DFT results

- LaIrSn3 (I4mm), (100) surface, 4.8 Å film: optPBE-vdW WF 4.2 eV
- Zr6C2N, (101) film, about 10 Å thick ({301} on the underlying tetragonal axes), with Ge for the outermost C: r2SCAN WF 4.8 eV
- WNb2, (001) film, about 10 Å thick, with Si for the outermost Nb: vdW-DF WF 4.6 eV
- Ti2WCu4Al (P21/m), (001) surface, 11.3 Å film: PBEsol WF 3.7 eV
- HfTa2Al2, (100) film, about 11 Å thick (on the ordered crystal's own axes), with Mg for the outermost Al: r2SCAN WF 3.8 eV
- MgPd5Ag4 (P4/mmm), (110) surface, 6.7 Å film: HISS (remark: doubtful: the cells may differ in a second way, such as a distortion that only some of them made, so their differences needn't come from the stated change) WF 4.6 eV
- (001) tetragonal Zr8La surface (I4/mmm, No. 139), 6.8 Å film: TASK WF 2.9 eV
- Nb4Au (C2/m), (001) surface, 5.4 Å film: LDA WF 3.8 eV
- (100) tetragonal Au3BaGe surface (I4mm, No. 107), 4.7 Å film: AM05 WF 3.0 eV
- Mn4ZnGaC2 (P-6m2), (11-20) surface, 7.1 Å film: r2SCAN (remark: doubtful) WF 4.0 eV
- (010) monoclinic Pd5Pt surface (C2/m, No. 12), 4.1 Å film: optB86b-vdW WF 5.0 eV
- (110) tetragonal InAg2Zr surface (P4mm, No. 99), 4.5 Å film: HSE06 WF 4.1 eV
- (110) monoclinic GaLa3O surface (C2/m, No. 12), 12.4 Å film: SOGGA WF 2.4 eV
- Ba2CuZn (P63/mmc), (10-10) surface, 11.5 Å film: WC WF 1.2 eV
- Co3Si (Cmcm), (110) surface, 14.2 Å film: N12 WF 4.1 eV
- NiBi4 (P4/nbm), (100) surface, 9.7 Å film: HSE06 WF 3.7 eV
- Mg4ScSe5 (I4/mmm), (100) surface, 7.7 Å film: r2SCAN WF 3.2 eV
- (100) tetragonal CdNaK2F6 surface (I4/m, No. 87), 6.0 Å film: r2SCAN WF 8.0 eV
- (001) tetragonal AlMnSi surface (P4/nmm, No. 129), 11.4 Å film: MS-B86bl WF 4.7 eV
- (110) monoclinic AuRuLa4 surface (C2/c, No. 15), 13.9 Å film: HSE06 WF 2.7 eV
- La3Pt2NiZnSn2 (Amm2), (110) surface, 7.8 Å film: PBEsol WF 2.9 eV
- Mg4ZnIn5 (P-1), (100) surface, 10.1 Å film: PBEsol WF 3.8 eV
- (010) orthorhombic Rh3V2 surface (Immm, No. 71), 3.6 Å film: PBEsol WF 4.5 eV
- BaAu3Si (R3m), (11-20) surface, 16.9 Å film: HSE03 (remark: doubtful: the cells may differ in a second way, such as a distortion that only some of them made, so their differences needn't come from the stated change) WF 4.2 eV
- Y6PdCu5 (Cmmm), (010) surface, 14.6 Å film: PBEsol WF 3.2 eV
- (110) cubic CdLi2Ge surface (Fm-3m, No. 225), 9.0 Å film: PBEsol WF 3.5 eV
- Ta4WMo5 (P4/mmm), (110) surface, 9.0 Å film: r2SCAN WF 4.6 eV
- Rh3Ir, (111) film, about 11 Å thick, with Co for the outermost Ir: r2SCAN (remark: doubtful) WF 5.0 eV
- CrPdP (P-62m), (10-10) surface, 5.5 Å film: HSE06 WF 4.3 eV
- (110) indium antimonide-IV surface (Cmcm, No. 63), 8.7 Å film: r²SCAN+rVV10 (remark: doubtful: the cells may differ in a second way, such as a distortion that only some of them made, so their differences needn't come from the stated change) WF 4.6 eV; vs experimental value: InSb (F-43m): work function = 4.75 eV (single crystal, (110) face, n-type)
- (001) monoclinic Sn2AgAu surface (P2_1/m, No. 11), 21.1 Å film: vdW-DF WF 4.0 eV
- HfNbTi2O8 (Cmmm), (010) surface, 10.0 Å film: r2SCAN WF 4.6 eV